* In3Ga5Se4S4 (Pm, no. 6), nanosheet, 2 layers: r²SCAN+D3(BJ) (remark: doubtful) electron affinity 4.0 eV
* LiNbO3-type zinc metatitanate (R3c, no. 161): B1WC calculated largest energy gap near the Fermi level 4.384 eV, calculated occupied-unoccupied gap 4.384 eV; vs measured: ZnTiO3 (R-3): band gap = 3.1 eV
* Ta2Mo3(1 1 0) slab (P4/mmm, no. 123), 6.7 Å film: HSE06 (remark: doubtful: it includes the strain energy of another functional's geometry) surface energy σ 3.2 J m-2
* BaMg2P2 (I4/mmm), Te substituting for P, 1 in 18: WC (remark: doubtful: it includes the strain energy of another functional's geometry) energy of substitution 0.2 eV
* SrLa2SnO6 (P21/c), (001) surface, 12.0 Å film: r²SCAN E_vac − E_VBM 5.1 eV
* VN (vanadium mononitride) (I41md, no. 109), (1 1 0) facet, 4.7 Å film: r²SCAN+rVV10 electron affinity 3.1 eV
* CoPdNi(1 0 0) slab (C2/m, no. 12), 5.3 Å film: HISS total magnetic moment per atom 1.2 Bohr magnetons per atom
* SrSi7P10 (P1, no. 1): PET-OMat-S+D3(BJ) (machine-learned potential) enthalpy of formation -0.3 eV atom⁻¹
* BaCa4Te5 (C2/m, no. 12), neutral Va_Te center (next to 6 Ca), 30-atom cell: r²SCAN (remark: doubtful: the run may have ended in a false, metastable or unconverged electronic or spin state) average outward relaxation of the first-neighbor shell around the defect 0.127 Å, largest host-atom relaxation distance 0.141 Å
* Ca2NbN3 (Cmc21, no. 36), neutral Va_Ca center, 36-atom cell, from the pure elements: r²SCAN formation enthalpy 7.0 eV
* 1T-palladium ditelluride, I_Te center, 8.33% I: HSE06 mean density of states in a window of roughly ±0.4 eV centred on E_F 0.384 states/eV per atom
* CdSn3Se4(10-10) slab (R-3m, no. 166), 6.0 Å film: HISS calculated minimum direct band gap 0.641 eV